Simulation summary

ScOsGe2 in Pbam, 189Os Mössbauer spectroscopy
functional: r2SCAN meta-GGA
mean isomer shift δ (vs. ¹⁸⁹Ir source): 0.53 mm/s

La10As3Se7 in C2/m
functional: r2SCAN+rVV10
average atomic basin volume of lanthanum from Bader analysis: 23.3 Å^3
average atomic basin volume of arsenic from Bader analysis: 34.9 Å^3
average atomic basin volume of selenium from Bader analysis: 33.1 Å^3

Ca2Pd4AlSn3 in P-4m2
functional: r2SCAN meta-GGA
nearest-neighbour Pd–Al distance: 2.62 angstrom
nearest-neighbour Pd–Sn distance: 2.62 angstrom
nearest-neighbour Ca–Pd distance: 3.38 angstrom

CaRhZn in Pnma
functional: r2SCAN meta-GGA
number of 4d electrons per rhodium atom in filled states: 9.0
occupied Rh 4d band center relative to the Fermi level: -1.72 eV
number of 3d electrons per zinc atom in filled states: 10
occupied Zn 3d band center relative to the Fermi level: -6.97 eV

Zr5Ga3 in P6_3/mcm
functional: r2SCAN meta-GGA
nearest-neighbour Zr–Ga distance: 2.77 angstrom

PuHBr2 in P6_3/mmc
functional: r2SCAN+rVV10
magnetization M: 0.00 μB per atom

Pd2PtZn in P4/mmm
functional: r2SCAN meta-GGA
palladium 4d density of states at the Fermi energy per eV per palladium atom: 1.14
platinum 5d density of states at the Fermi energy per eV per platinum atom: 1.07
zinc 3d density of states at the Fermi energy per eV per zinc atom: 0.017

CdIn4P4Se in R3m
functional: r2SCAN+rVV10
bulk elastic modulus: 67 GPa

Ti3BiN in Cmcm
functional: r2SCAN meta-GGA
E_f: -0.92 eV/atom

Ba2Sr3CaS6 in C2/m
functional: HSE06 hybrid DFT
calculated energy band gap: 3.29 eV

K2InGaBr4 in P2/m
functional: r2SCAN+rVV10
cell volume per atom: 34.1 Å^3/atom

Ca4PtSn3 in Pmm2
functional: r2SCAN meta-GGA
absorptive part of the interband relative permittivity at 0.5 eV: 16
absorptive part of the interband relative permittivity at 0.75 eV: 21
absorptive part of the interband relative permittivity at 1 eV: 14
absorptive part of the interband relative permittivity at 1.25 eV: 12
absorptive part of the interband relative permittivity at 1.5 eV: 11
absorptive part of the interband relative permittivity at 2 eV: 15

BaRhTeO6 in P312
functional: r2SCAN meta-GGA
Rh-site μ_spin magnitude (incl. SOC): 0.50 μ_B

CsKUCl6 in P-31c
functional: r2SCAN+U
site-projected magnetic moment of U: 1.89 μ_B

C12H8Br2N4Ni in P-1
functional: r2SCAN+rVV10
E_hull: 276 meV per atom
atomization energy per atom: 5.12 eV/atom
calculated density: 2.17 g/cc

TaFe2Pd in P4/mmm
functional: r2SCAN meta-GGA
cell volume per atom: 13.7 Å^3/atom